Calculated properties

PBEsol predicts that MoRh₂Cu (I4/mmm) has a bulk modulus of 271 GPa.
MACE-MPA-0+D3(BJ) (machine-learned potential) predicts that AlAsGeSe (P3m1) has a bulk modulus of 33 GPa.